Calculated properties

Crystal; Space group; System; Functional; Result
wurtzite boron nitride; -; biaxial ε_∥ = +1.2%, (0001) plane; PBE; lowest ω_opt(Γ) (< 0 if imaginary) 470.8 cm^-1
Cs2AuBiBr6; P4/mmm; at 4 GPa; SevenNet-l3i5 (machine-learned potential); mean atomic volume 33.5 A^3/atom
orthorhombic ordered NiIn₁.₅Al₀.₅; Cmmm, orthorhombic; -; PBEsol; mean density of states in a window of roughly ±0.4 eV centred on E_F 0.453 states/eV per atom
AgNiAsBr; R3m; at 4.5 GPa; PET-OMAD-S (machine-learned potential); mean atomic volume 17.8 A^3/atom